First-principles data

* InCu2 (Fd-3m, cubic): r²SCAN interband contribution to ε_2 at 3 eV 9.4, interband contribution to ε_2 at 5 eV 6.8
* W3Te2Se4 (P3m1, trigonal): r²SCAN+rVV10 energy separation between the two highest valence bands 0.61 eV
* BaCoIO6 (P312): r²SCAN electron effective mass for density of states calculations 3.8 m_e, conduction band effective density of states N_c at room temperature 1.8e+20 cm^-3, splitting between the lowest and second-lowest conduction bands 0.48 eV, effective mass of holes 14 m_e, hole DOS mass m_dh 18 m_e, valence band effective density of states N_v at room temperature 1.9e+21 cm^-3
* TaPt4Zn3 (P4/mmm): r²SCAN tantalum electric field gradient (V_zz) 2.12 ×10²¹ V/m², η_Q(Ta) 0.00, magnitude of C_Q(Ta) 163 MHz, highest Ta NQR frequency 34.8 MHz
* EuGeS3 (P-1, triclinic): r²SCAN+rVV10 C11 66.4 GPa, C12 18.8 GPa, C13 22.4 GPa, C22 62.3 GPa, C23 20.9 GPa, C33 74.4 GPa
* Pt2PuCeAs2 (P-3m1, trigonal): r²SCAN net magnetization 0.00 μ_B/atom
* WHCl6 (P-1): r²SCAN+U+rVV10 tungsten electric field gradient (V_zz) -29.3 ×10²¹ V/m², η_Q(W) 0.24, hydrogen electric field gradient (V_zz) 0.53 ×10²¹ V/m², η_Q(H) 0.25, magnitude of C_Q(H) 0.037 MHz, highest H NQR frequency 0.030 MHz
* Cu3CaGe4O12 (Im-3, cubic): r²SCAN with spin–orbit coupling spin magnetization μ₀M 0.19 T
* Na2C2 (I4_1/acd, tetragonal): r²SCAN band-gap shift per unit pressure -23.3 meV/GPa, calculated derivative of the band gap with respect to ln V 0.74 eV, calculated direct-gap volume deformation potential a_V 0.57 eV, bulk modulus (K) 31.8 GPa
* RuNa2O3 (C2/m, monoclinic): r²SCAN m*_h,a 3.2 m_e, hole eff. mass (b direction) 35 m_e
* Cu2Na3O4 (P2_1/c, monoclinic): r²SCAN conduction-band effective mass 1.20 m_e
* Zr3Si2 (P4/mbm): r²SCAN density of states at the Fermi level 0.76 per eV per atom